Simulation summary

* HfTi$_3$Zr$_4$N$_2$ (Fmmm): optB86b-vdW (remark: doubtful: it includes the strain energy of another functional's geometry) energy of mixing from Hf2Zr2N and Ti2Zr2N in the P4/mmm structure 5.649 meV/atom